First-principles data

When a free-standing (001) film of 12 cation layers cut from polar orthorhombic (Pca21) ZrO2 (polar axis c, with 1 × (F⁻ added on the positive face and O replaced by F on the negative face) per 27 Å² cell) is calculated with r2SCAN+rVV10 (remark: not checked against measurements), the effective coordination number in cation layer 7 (counted from the polarization's positive face) is 6.8, the effective coordination number in cation layer 8 (counted from the polarization's positive face) is 6.8, the effective coordination number in cation layer 9 (counted from the polarization's positive face) is 6.8, the effective coordination number in cation layer 10 (counted from the polarization's positive face) is 6.8, the effective coordination number in cation layer 11 (counted from the polarization's positive face) is 6.6 and the effective coordination number in cation layer 12 (counted from the polarization's positive face) is 5.7.

We ran PBEsol on HSE06 geometries on a vacancy on the O sublattice (VO) in orthorhombic hafnium dioxide (No. 29) (charge -1, spin 1/2, on the O site with 4 Hf at a mean 2.18 Å, about C1 symmetry, nucleus: O with 3 Hf at 2.02 to 2.17 Å, 5.5 Å from the atom with the most spin) (remark: the electron may be partly the host's own) and found that its isotropic ¹⁷O hyperfine coupling a is -5.46 MHz, its axial ¹⁷O hyperfine coupling b (A∥ = a + 2b) is -0.74 MHz, its quadrupole coupling eQVzz/h of ¹⁷O is 1.48 MHz and its net spin on the atom (in its Voronoi cell) is 0.006 electrons.

We ran HSEsol on a Ga atom occupying a Ge lattice site (GaGe) in rutile germanium oxide (No. 136) (in its lowest form at each charge) (remark: the supercell may bias an open shell's anisotropy; not checked against measurements) and found that its lowest principal value of the elastic dipole (positive if it expands the crystal) (charge 0) is 4.5 eV, its middle principal value of the elastic dipole (positive if it expands the crystal) (charge 0) is 6.9 eV and its highest principal value of the elastic dipole (positive if it expands the crystal) (charge 0) is 7.5 eV.

When one H2O molecule in amorphous Y2O3 (at one cell's lowest site, centred 2.41 Å from the nearest atom of the undisturbed glass, closest contact H to O 1.55 Å, at rest) is calculated with r2SCAN+rVV10 (remark: a learned potential made the glass; for the intact gas, which may also react with the glass), the harmonic wavenumber of the guest with the glass held still (7th highest mode) is 380 cm-1, the harmonic wavenumber of the guest with the glass held still (8th highest mode) is 280 cm-1 and the harmonic wavenumber of the guest with the glass held still (9th highest mode) is 210 cm-1.

We ran r2SCAN ΔSCF on a hydroxyl's O at interstitial H (charge -1; with two electrons trapped on metals) in amorphous mixed oxide of indium, gallium and zinc in the atomic proportions 1:3:6 (remark: a learned potential made the glass; some sites may ionize in a larger cell; some sites include a lasting rearrangement of the glass; most sites are probably less stable than at charge +1) and found that its scatter (1σ) of the core-level O 1s binding-energy shift (over 16 sites) is 0.59 eV.

When interstitial O in non-crystalline In-Ga oxide of metal ratio In:Ga = 1:2 (at a site where it rests at charge 0 as a peroxide ion, with O bonded to Ga at 1.95 Å, In at 2.20 Å, and O bonded to Ga at 2.02 Å, In at 2.17 Å) is calculated with HSE06 (remark: a learned potential made the glass; not checked against measurements, and a related check on crystals missed; the RPA puts such levels lower in energy; one site in one model), the transition level below conduction band (0/-2) is 1.03 eV.

We ran PBEsol on r2SCAN geometries on a Mo atom occupying a Hf lattice site (MoHf) in cubic hafnium mononitride (No. 225) (rich limits set by the pure elements or spontaneous vacancies, ignoring other compounds) (remark: not checked against measurements) and found that its solution energy (Hf-rich, Mo from bulk Mo) is 2.50 eV and its solution energy (N-rich, Mo from bulk Mo) is 0.60 eV.

We ran B3LYP-D4/C-PCM on the first transition state in the aqueous cleavage of the Zr-N bond of ZrF3-NHZr(OH)3 (a cluster model of the oxidised surface of a nitride of Zr) by H2O2 (keeping its O-O bond) (3 further explicit waters, etchant at 1 mol/L, a path on which the metal first binds the new group; at this point: Zr-O forms) and found that its Zr-N distance (bond to the leaving group) is 2.299 Å, its magnitude of the imaginary frequency is 99 cm-1, its Zr-O distance (forming bond) is 3.285 Å and its angle between the forming bond and the bond to the leaving group is 88 degrees.

We ran ωB97M-V/SMD//B3LYP-D4 with no outer waters on [CdCl₂(H₂O)₄] in aqueous solution (octahedral, singlet) and found that its lowest Wiberg bond order from Cd to Cl is 0.23, its highest Wiberg bond order from Cd to Cl is 0.24 and its Wiberg bond order from Cd to water is 0.07.

We ran vdW-DF2 on benzene adsorbed on bare Rh(111) (coverage 1.01 per nm², intact) (remark: the same calculation in r2SCAN+rVV10 missed its lab check) and found that its adsorption energy (negative if bound) is -0.80 eV.

When the reaction H2O(g) → OH* + H* (dissociative adsorption; OH goes to the Ga adatom and H to the N rest atom) at an adatom and the nearest rest atom (bare Ga and bare N) on clean GaN(000-1)-2×2 with Ga adatoms (1.05 nm² cell) is calculated with RPBE//r2SCAN+rVV10 (remark: not checked against measurements), the reaction energy (from the separated reactants to the product) is -2.65 eV.

When the Al-O pair (Al_Zn–Oᵢ) in monoclinic indium gallium zinc oxide (No. 10) (Ga and Zn ordered in rows, charge 0, spin 1/2, about C1 symmetry, nucleus: Zn with 5 O at 2.00 to 2.22 Å, 2.38 Å from the atom with the most spin) is calculated with DD-PBE0 on HSE06 geometries (remark: this charge is never the stable one; the isotropic part lacks core polarization), the isotropic ⁶⁷Zn hyperfine coupling a is -7.83 MHz and the axial ⁶⁷Zn hyperfine coupling b (A∥ = a + 2b) is 1.51 MHz.